Mo2C [Pbcn], interstitial Cl, most stable site, Cl next to 6 Mo and 3 C, host C displaced off the lattice sites, Cl taken from Cl2 gas | r²SCAN+rVV10 on rescaled r²SCAN geometries (remark: not checked against measurements; the lowest interstitial has a host atom off its site, which may take a high barrier to reach; in the undisturbed crystal it would dissolve less, bind to vacancies more strongly and perhaps move faster) | solution energy without ZPE correction 4.72 eV | ZPE-corrected solution energy (ZPE from r2SCAN) 4.77 eV
Ta₄N₃ [I4/mmm, tetragonal], Feᵢ, vacancy-ordered rock-salt structure | optB86b-vdW on r²SCAN geometries (remark: not checked against measurements) | E_sol(Fe) vs. bulk Fe 3.34 eV